an isolated pair of neutral Hg and Bi atoms, lowest electronic state found, relative to the separate atoms; scalar-relativistic PBE0 (remark: not checked against measurements); interaction energy at a separation of 0.45 Å: 8515.9 eV; interaction energy at a separation of 0.5 Å: 5967.6 eV; interaction energy at a separation of 0.6 Å: 3194.1 eV; interaction energy at a separation of 0.7 Å: 1836.0 eV; interaction energy at a separation of 0.8 Å: 1096.3 eV; interaction energy at a separation of 0.9 Å: 676.5 eV
two-atom system of uncharged P and La in free space, lowest-energy state found, with respect to the isolated atoms; scalar-relativistic LDA (remark: not checked against measurements); interaction energy at a separation of 1.2 Å: 67.54 eV; interaction energy at a separation of 1.3 Å: 43.84 eV; interaction energy at a separation of 1.4 Å: 27.36 eV; interaction energy at a separation of 1.5 Å: 16.11 eV; interaction energy at a separation of 1.6 Å: 8.610 eV; interaction energy at a separation of 1.8 Å: 0.174 eV
two-atom system of uncharged Zn and Y in free space, lowest-energy state found, with respect to the isolated atoms; scalar-relativistic PBE0 (remark: not checked against measurements); interaction energy at a separation of 1.2 Å: 55.69 eV; interaction energy at a separation of 1.3 Å: 37.44 eV; interaction energy at a separation of 1.4 Å: 25.52 eV; interaction energy at a separation of 1.5 Å: 17.61 eV; interaction energy at a separation of 1.6 Å: 12.27 eV; interaction energy at a separation of 1.8 Å: 6.038 eV
Bi + Bi system (two neutral atoms in free space), lowest-energy state found, with respect to the isolated atoms; scalar-relativistic r2SCAN (remark: not checked against measurements); interaction energy at a separation of 1 Å: 468.5 eV; interaction energy at a separation of 1.1 Å: 300.3 eV